- α-quartz SiO2, B_i, charge +2, spin 1/2, about C1 symmetry, nucleus: O with 2 Si at 1.59 to 1.63 Å, 2.67 Å from the atom with the most spin: r2SCAN on HSE06 geometries (remark: this charge is never the stable one; in a test radical the isotropic part was over 25% off the all-electron value) isotropic ¹⁷O hyperfine coupling a -31.2 MHz, axial ¹⁷O hyperfine coupling b (A∥ = a + 2b) -8.58 MHz
- baddeleyite-type HfO2, Co_i, charge 0, spin 1/2, about C1 symmetry, nucleus: O with 1 Co at 1.98 Å and 4 Hf at 2.17 to 2.32 Å, 1.98 Å from the atom with the most spin: r2SCAN on HSE06 geometries (remark: in a test radical the isotropic part was over 25% off the all-electron value) isotropic ¹⁷O hyperfine coupling a -10.7 MHz, axial ¹⁷O hyperfine coupling b (A∥ = a + 2b) -1.19 MHz